Task: estimate the r²SCAN result for Sc4AgZnAl2 in R-3m, No. 166.
Answer: L* (CIELAB colour) 77, colour parameter a* -1, colour coordinate b* 5 and chroma C* 5